Computed values

Calculations on a neutral Li interstitial defect in Ge₂SiN₄ (space group Cc) (28 atoms per supercell) with PBEsol yield a calculated maximum bandgap in the neighbourhood of the Fermi energy of 2.456 eV and a calculated gap between the highest occupied and lowest unoccupied levels of 0.000 eV.
Calculations on matlockite-type BaFCl (space group P4/nmm) with r2SCAN yield a calculated maximum bandgap in the neighbourhood of the Fermi energy of 5.955 eV and a calculated gap between the highest occupied and lowest unoccupied levels of 5.955 eV.